[PBEsol+DMFT] TiVMo2N2 [Amm2, #38]: largest lasting moment of a d shell in the paramagnet = 0.152 μB, largest instantaneous moment of a d shell = 1.781 μB, mass enhancement of the quasiparticles = 1.196
[PBEsol+DMFT] Pt3Fe2Ni2 [Imm2, #44], 15 GPa: largest lasting moment of a d shell in the paramagnet = 2.124 μB, largest instantaneous moment of a d shell = 2.547 μB
[PBEsol+DMFT] Ni2Mo3O8 [P6_3mc, #186], (0001)-plane biaxial strain: +1% (remark: doubtful: a label or description may not fit the structure that was computed): largest lasting moment of a d shell in the paramagnet = 1.876 μB, largest instantaneous moment of a d shell = 1.923 μB
[PBEsol+DMFT] Mo2VTe4 [P-1, #2], fixed Ti2VTe4 cell: largest lasting moment of a d shell in the paramagnet = 2.641 μB, largest instantaneous moment of a d shell = 2.965 μB
[PBEsol+DMFT] Ni3S [C2/m]: largest lasting moment of a d shell in the paramagnet = 0.182 μB, largest instantaneous moment of a d shell = 1.025 μB, mass enhancement of the quasiparticles = 1.716